r2SCAN run on In2O3 in Pbcn finished: density ρ = 7.47 g/cm^3, energy above the convex hull of competing phases = 39 meV atom⁻¹, cohesive energy = 4.48 eV per atom; vs measured: In2O3 (cubic, Ia-3): density 7.18 g/cm³ (298 K), cohesive energy 2152 kJ/mol (atomization energy at 0 K)